First-principles data

free-standing ZrO₂ slab (parent phase: polar orthorhombic Pca21, orientation: (110), cation layers: 6), polar axis c, bare / HSE06 on r2SCAN+rVV10 geometries (remark: not checked against measurements; the k-mesh can miss a band edge) / χ (bulk CBM, two-surface average) 1.29 eV
free-standing HfO₂ slab (parent phase: polar orthorhombic Pca21, orientation: (010), cation layers: 6), polar axis c, with 2 H2O taken up on each face per 26 Å² cell / one-shot HSE06 on r2SCAN+rVV10 orbitals and geometries (remark: not checked against measurements; sensitive to the arrangement of H; the k-mesh can miss a band edge) / χ (bulk CBM, two-surface average) 1.75 eV
a free-standing (100) film of 6 cation layers cut from antipolar orthorhombic (Pbca) Hf0.5Zr0.5O2, indexed on a 10.0 × 5.2 × 5.1 Å cell, Hf and Zr in alternate planes, at +3% biaxial strain, bare / HSE06 on r2SCAN+rVV10 geometries (remark: not checked against measurements; the k-mesh can miss a band edge) / χ (bulk CBM, two-surface average) 3.29 eV